Computed values

Crystal, Space group, Case, Theory, Remark, Surface energy γ [J m-2]
Dy4MgAl3B16(110) slab, Pmm2, -, DFT-r2SCAN, -, 2.23
gallium nitride (GaN), -, (11-20) facet, DFT-r2SCAN, -, 1.96
Ag2AuRhS4(110) slab, Pbam, -, DFT-r2SCAN, -, 0.54
Zn2AuInTe4, I-4, (102) surface, DFT-r2SCAN, may be polar, 0.34
K2TiCdSi2(001) slab, P-4m2, -, DFT-r2SCAN, -, 0.13
KBaYWO6(100) slab, F-43m, -, DFT-r2SCAN, -, 1.11
Tl5SrTiVS8(20-1) slab, P21, -, r²SCAN+rVV10, -, 0.36
β-cadmium diphosphide(110) slab, -, -, DFT-r2SCAN, -, 0.66
BaRu2O8(22-1) slab, C2/m, -, DFT-r2SCAN, -, 0.13
AlSiO2N(11-1) slab, Cc, -, DFT-r2SCAN, -, 1.68
CuBeSi3As5, P1, (111) surface, DFT-r2SCAN, may be polar, 0.89
MgPtH(211) slab, P4/mmm, -, DFT-r2SCAN, -, 1.05
Tb2Fe17C(010) slab, C2/m, -, DFT-r2SCAN, -, 2.12
Nb2Ni(103) slab, I4/mcm, nonmagnetic calculation, DFT-r2SCAN, -, 2.75
Sr2CuO2Cl(10-17) slab, R-3m, -, r²SCAN+rVV10, -, 0.73
SrCa3Cl8, Pm-3m, (110) surface, DFT-r2SCAN, -, 0.32
CuZnS2(100) slab, I-42d, -, DFT-r2SCAN, -, 0.62
Sc2Nb2AlC3(0001) slab, P63/mmc, -, DFT-PBEsol, -, 1.48
BaSr3In5Ga3Ge15(10-11) slab, R3, -, DFT-r2SCAN, -, 0.69
SrPbLuTaO6(100) slab, P21, -, DFT-r2SCAN, -, 1.25
Be3AlTi4N7(01-12) slab, P3m1, -, DFT-r2SCAN, -, 2.01
Nb5TcNi2B6(20-3) slab, Cm, nonmagnetic calculation, DFT-r2SCAN, -, 3.17
cubic germanium telluride(311) slab, Fm-3m, -, r²SCAN+rVV10, -, 0.41
PtAlSi(110) slab, F-43m, -, DFT-r2SCAN, -, 1.53